Simulation summary

Pd₄Al₃Si [R3, no. 146], neutral palladium vacancy (VPd) (next to 5 Al, 6 Pd and 2 Si), periodic cell with 32 atoms | PBE (remark: doubtful) | DOS near EF (about ±0.4 eV) 0.218 states/eV per atom
TaSiAs [P4/nmm, no. 129], silicon-site germanium (GeSi), +1% biaxial strain in the (001) plane, 1/8 doping | PBE | DOS near EF (about ±0.4 eV) 0.246 states/eV per atom
Ge₂SiC [Pmn2₁, no. 31] | r²SCAN | DOS near EF (about ±0.4 eV) 0.231 states/eV per atom
Ti₃C₂Si MAX phase | PBEsol | DOS near EF (about ±0.4 eV) 0.296 states/eV per atom
rutile-type iridium oxide, iridium-site chromium (CrIr), 1 of 8 replaced | r²SCAN | DOS near EF (about ±0.4 eV) 0.401 states/eV per atom | spin polarization P close to the Fermi level 3.98 %
α-TiAu, titanium-site niobium (NbTi), 1 of 16 replaced | r²SCAN | DOS near EF (about ±0.4 eV) 0.548 states/eV per atom
NiAs-type chromium monotelluride [P6₃/mmc, no. 194], (112̄0) facet, 10.1 Å thick layer | PBEsol | DOS near EF (about ±0.4 eV) 0.638 states/eV per atom | spin polarization P close to the Fermi level 30.54 % | largest local spin magnetic moment μ_spin 3.292 Bohr magnetons
Sc₂Ta₂AlGa₃Si₄ [C2, no. 5] | PBE | DOS near EF (about ±0.4 eV) 0.645 states/eV per atom | formation energy referenced to the C2 phases of ScTaGa₂Si₂ and ScTaAl₂Si₂ 0.897 meV per atom
B2 AlRu [Pm-3m], Sc substituting for Al, 12.5% Sc | PBEsol (remark: doubtful) | DOS near EF (about ±0.4 eV) 0.755 states/eV per atom
Zr₃CN [R3c, no. 161], neutral zirconium vacancy (VZr), periodic cell with 30 atoms | PBE | DOS near EF (about ±0.4 eV) 0.608 states/eV per atom
PbSi₃Ge₂Sn₂ [Fmm2, no. 42] | PBEsol | DOS near EF (about ±0.4 eV) 0.098 states/eV per atom | formation energy referenced to the Pmm2 phases of Si₂GeSn and Pb₂GeSn 41.74 meV per atom
Ca2CdGe [Fmmm] | PBE | DOS near EF (about ±0.4 eV) 0.400 states/eV per atom